amorphous In-Ga-Zn-O (In:Ga:Zn = 2:3:1), In atom (bonded to 5 O; 2.53 Å from the defect) at an O vacancy (charge +2; the missing O was bonded to 2 Ga and 1 Zn; nearest metals Zn at 2.2 Å, In at 2.5 Å, Ga at 2.7 Å, Ga at 3.0 Å and Zn at 3.2 Å); HSE06 on r2SCAN geometries (remark: such values missed their lab check, which had only other elements; a learned potential made the glass; the sign means little, as η is near 1); ¹¹⁵In nuclear quadrupole coupling constant (C_Q): -276 MHz
amorphous In-Ga-Zn-O (In:Ga:Zn = 5:1:3), In atom (with a share of the trapped electrons; neighbours O at 2.09, 2.09, 2.29 and 2.30 Å; nearest metal In at 2.84 Å; 2.01 Å from the defect) at an O vacancy holding one H (charge -1; as H on metal; the missing O was bonded to 2 In and 2 Zn; nearest metals In at 1.6 Å, In at 2.0 Å, Zn at 2.1 Å, Zn at 3.2 Å and Zn at 3.5 Å); HSE06 on r2SCAN geometries (remark: such values missed their lab check, which had only other elements; a learned potential made the glass; metals trap two of the electrons, and in HSE06 such forms are almost never as stable as charge +1); ¹¹⁵In nuclear quadrupole coupling constant (C_Q): -330 MHz; quadrupole asymmetry parameter η: 0.46
amorphous indium gallium oxide with an atomic In:Ga ratio of 2:1, In atom (bonded to 6 O at 2.04 to 2.25 Å), pristine structure from quench run 5; HSE06 on r2SCAN geometries (remark: such values missed their lab check, which had only other elements; a learned potential made the glass); ¹¹⁵In nuclear quadrupole coupling constant (C_Q): 210 MHz
amorphous indium gallium oxide with an atomic In:Ga ratio of 3:1, In atom (bonded to 6 O at 2.10 to 2.36 Å), pristine structure from quench run 7; HSE06 on r2SCAN geometries (remark: such values missed their lab check, which had only other elements; a learned potential made the glass); ¹¹⁵In nuclear quadrupole coupling constant (C_Q): -259 MHz
amorphous In-Ga-Zn oxide (In:Ga:Zn = 3:1:1), In atom (bonded to 6 O; to 5 O without the defect; 3.71 Å from the defect) at an O vacancy holding one H (charge -1; as H on metal; the missing O was bonded to 2 In and 2 Zn; nearest metals Zn at 1.7 Å, In at 1.9 Å, Zn at 2.2 Å, In at 2.4 Å and Zn at 3.3 Å); LAK on r2SCAN geometries (remark: such values missed their lab check, which had only other elements; a learned potential made the glass; it may ionize in a larger cell; metals trap two of the electrons, and in HSE06 such forms are almost never as stable as charge +1); ¹¹⁵In nuclear quadrupole coupling constant (C_Q): 311 MHz
amorphous indium gallium oxide with an atomic In:Ga ratio of 1:2, In atom (neighbours O at 2.04, 2.07, 2.13, 2.23, 2.33 and 2.59 Å; nearest metal Ga at 3.15 Å; 2.71 Å from the defect) at interstitial H (charge +1; as a hydroxyl; nearest metals Ga at 2.5 Å, Ga at 2.7 Å, Ga at 2.7 Å, In at 2.7 Å and Ga at 3.3 Å); DFT (r2SCAN) (remark: such values missed their lab check, which had only other elements; a learned potential made the glass; the sign means little, as η is near 1); ¹¹⁵In nuclear quadrupole coupling constant (C_Q): 383 MHz; quadrupole asymmetry parameter η: 0.94
amorphous In-Ga-Zn-O (In:Ga:Zn = 3:2:1), In atom (bonded to 6 O; 2.48 Å from the defect) at an O vacancy (charge +2; the missing O was bonded to 3 In and 1 Zn; nearest metals In at 2.3 Å, In at 2.3 Å, Zn at 2.5 Å, In at 2.5 Å and Ga at 3.4 Å); LAK on r2SCAN geometries (remark: such values missed their lab check, which had only other elements; a learned potential made the glass; includes a lasting rearrangement of the glass); ¹¹⁵In nuclear quadrupole coupling constant (C_Q): 254 MHz
amorphous In-Ga-Zn-O (In:Ga:Zn = 2:1:3), In atom (bonded to 4 O and 1 H; to 5 O without the defect; 1.84 Å from the defect) at an O vacancy holding one H (charge +1; as H on metal; the missing O was bonded to 2 In and 2 Zn; nearest metals Zn at 1.8 Å, In at 2.0 Å, In at 2.5 Å, Zn at 2.7 Å and In at 3.5 Å); HSE06 on r2SCAN geometries (remark: such values missed their lab check, which had only other elements; a learned potential made the glass); ¹¹⁵In nuclear quadrupole coupling constant (C_Q): 182 MHz
amorphous In-Ga-Zn-O (In:Ga:Zn = 10:1:1), In atom (with a share of the trapped electrons; neighbours O at 2.14, 2.15, 2.17 and 2.30 Å; nearest metal In at 3.00 Å; 1.72 Å from the defect) at an O vacancy (charge 0; the missing O was bonded to 4 In; nearest metals In at 1.7 Å, In at 2.0 Å, In at 2.5 Å, In at 2.9 Å and Zn at 3.7 Å); HSE06 on r2SCAN geometries (remark: such values missed their lab check, which had only other elements; a learned potential made the glass); ¹¹⁵In nuclear quadrupole coupling constant (C_Q): 132 MHz; quadrupole asymmetry parameter η: 0.70
amorphous indium zinc oxide with an atomic In:Zn ratio of 2:1, In atom (bonded to 6 O; 3.40 Å from the defect) at interstitial H (charge -1; as H on metal; nearest metals In at 1.8 Å, In at 1.9 Å, In at 3.0 Å, In at 3.4 Å and Zn at 3.7 Å); HSE06 on r2SCAN geometries (remark: such values missed their lab check, which had only other elements; a learned potential made the glass; usually not the lowest form at this charge; includes a lasting rearrangement of the glass); ¹¹⁵In nuclear quadrupole coupling constant (C_Q): -180 MHz
low-density a-InGaZnO$_4$ (ρ = 5.24 g/cm³), In atom (bonded to 6 O and 1 H; to 5 O without the defect; 2.39 Å from the defect) at an O vacancy with one H 4.2 Å away (charge -1; as H on metal; the missing O was bonded to 2 In and 1 Zn; the metals nearest to the vacant site are In at 1.6 Å, In at 1.8 Å, Zn at 2.2 Å, Zn at 2.6 Å and In at 3.4 Å); DFT (r2SCAN) (remark: such values missed their lab check, which had only other elements; a learned potential made the glass; metals trap two of the electrons, and in HSE06 such forms are almost never as stable as charge +1); ¹¹⁵In nuclear quadrupole coupling constant (C_Q): -229 MHz; quadrupole asymmetry parameter η: 0.68
amorphous In-Ga-Zn-O (In:Ga:Zn = 4:1:1), In atom (bonded to 6 O; to 7 O without the defect; 3.49 Å from the defect) at interstitial H (charge -1; as H on metal; nearest metals In at 1.9 Å, In at 2.0 Å, In at 2.7 Å, In at 2.9 Å and In at 3.5 Å); LAK on r2SCAN geometries (remark: such values missed their lab check, which had only other elements; a learned potential made the glass; usually not the lowest form at this charge); ¹¹⁵In nuclear quadrupole coupling constant (C_Q): -235 MHz